{"compound": "In3Al3P3Sb2As", "space_group": "P31m", "system": "(10-10) surface, 18.9 Å film", "method": "MACE-MPA-0+D3(BJ) (machine-learned potential)", "surface energy [J m⁻²]": 0.41}
{"compound": "Al2GaN3", "system": "(010) thin film, ~14 Å thick ({110} of the parent cubic lattice), outermost Al replaced by In", "method": "PBEsol", "IP [eV]": 4.59}
{"compound": "monoclinic B9GeAl2Sb12", "space_group": "Cm", "system": "closely spaced dopants", "method": "PBEsol", "remark": "doubtful: the cells may differ in a second way, such as a distortion that only some of them made, so their differences needn't come from the stated change", "closest separation of the Ge atom pair [Å]": 4.620}
{"compound": "trigonal MgSr2H6", "space_group": "P-3m1", "system": "(10-10) slab, 4.7 Å slab", "method": "PBEsol", "geometric slab thickness excluding atomic radii [Å]": 3.388, "shortest interatomic contact [Å]": 1.955}
{"compound": "cubic Au3Cr", "space_group": "Pm-3m", "system": "(111) slab, 9.3 Å slab", "method": "r2SCAN", "calculated band gap [eV]": 0.00}
{"compound": "VTiSi2", "space_group": "Cmmm", "system": "Mn substituting for V, 1 in 8", "method": "PBEsol", "substitutional energy [eV]": 0.35}
{"compound": "orthorhombic SnHgTi2", "space_group": "Pmmm", "system": "(110) slab, 7.3 Å slab", "method": "LDA", "mean density of states in a window of roughly ±0.2 eV centred on EF [states/eV per atom]": 1.329}
{"compound": "rhombohedral MgGeTiSnO6", "space_group": "R3", "method": "r2SCAN", "hole effective mass (harmonic mean over directions) [m0]": 2.139, "alloy formation enthalpy from the R3 parent compounds MgGeSn2O6 and MgGeTi2O6 [meV per atom]": 1.783}
{"compound": "trigonal Si2GeSn", "space_group": "P3m1", "system": "(11-20) slab, 6.2 Å slab, dangling bonds saturated with H", "method": "SevenNet-l3i5 (machine-learned potential)", "surface energy γ relative to the bulk crystal and gas-phase H2 [J m⁻²]": 0.334}
{"compound": "Mg2CaCl6", "space_group": "C2/m", "system": "sheet, 2 layers", "method": "PBE+D3(BJ)", "electron affinity χ [eV]": 2.71}
{"compound": "GaAlAs2", "space_group": "Cm", "method": "PBEsol", "calculated direct band gap [eV]": 0.950}
{"compound": "trigonal Te", "system": "neutral Te self-interstitial, simulation box of 27 atoms", "method": "PBE+D3(BJ)", "largest displacement of a host atom [Å]": 0.987}